First-principles data

According to r2SCAN meta-GGA, GaLiNiBa in R3m, no. 160 has a volumetric mass density of 4.998 g/cm^3, an average nearest-neighbor distance of 2.656 Å, a unit-cell edge length a of 4.325 Å and an average Ba-site bond length (11 nearest neighbors) of 3.439 Å.